Calculated properties

* CuI<sub>3</sub>O<sub>2</sub>Y<sub>2</sub>(001) (Pm, No. 6), a different cut: r²SCAN+rVV10 surface energy γ 0.13 J m-2
* BaHg<sub>2</sub>MgS<sub>4</sub>(010) (I222, No. 23): r²SCAN+rVV10 surface energy γ 0.39 J m-2